Sc3SBr7 (P3m1) was studied in r2SCAN+rVV10, where its theoretical density equals 3.90 g/cc, its formation energy ΔEcp relative to the most competing phases equals 23 meV/atom and its cohesion energy equals 4.34 eV atom⁻¹.